| Formula | Space group | System | Method | Remark | Result |
|---|---|---|---|---|---|
| Ge$_3$Sn$_5$ | Fmm2 | - | WC | doubtful: it includes the strain energy of another functional's geometry | heat of formation 0.04 eV/atom |
| RbIBr$_6$ | P$\bar{1}$ | - | GGA-PBEsol | - | effective mass of electrons 0.73 m0 |
| wurtzite MgSe | P63mc | -2.25% uniaxial strain along [11-20], other dimensions held | r²SCAN | - | directionally averaged hole effective mass (harmonic mean) 0.624 m0; energy difference ΔE with respect to the unstrained lattice 3.290 meV atom⁻¹; uniaxial stress (tension positive) -1.772 GPa |
| V$_2$MnBaAgNaO$_8$ | P3m1 | - | r²SCAN | - | effective mass of electrons 0.81 m0 |
| PtRu$_3$Zr$_2$Si$_2$Ge | Amm2 | - | vdW-DF2 | doubtful: it includes the strain energy of another functional's geometry | heat of formation -0.44 eV/atom |
| CrMn$_3$Y$_2$Si$_4$ | P$\bar{4}$m2 | - | SevenNet-l3i5 (machine-learned potential) | without LO-TO splitting | highest phonon wavenumber at q = 0 (without LO–TO splitting) 394 cm⁻¹ |
| TiPdNiGa | F-43m | - | GGA-PBEsol | - | compression modulus 180 GPa |
| Ca$_4$As$_2$HBr | R$\bar{3}$m | - | SCAN | - | heat of formation -1.37 eV/atom |
| CH$_3$N$_3$O$_2$S | P$\bar{1}$ | at 1.5 GPa | rVV10 | - | computed bandgap energy 3.72 eV |
| RbTe | Pbam | +0.8% uniaxial strain along [100] | LDA | - | directionally averaged hole effective mass (harmonic mean) 0.548 m0; energy difference ΔE with respect to the unstrained lattice 0.156 meV atom⁻¹; uniaxial stress (tension positive) 0.176 GPa |
| Cd6Zn2Se5Te3 | P3m1 | - | HSE06 | - | computed bandgap energy 0.89 eV |
| CoPtTi2Si4 | Pm | - | r²SCAN | - | heat of formation -0.48 eV/atom |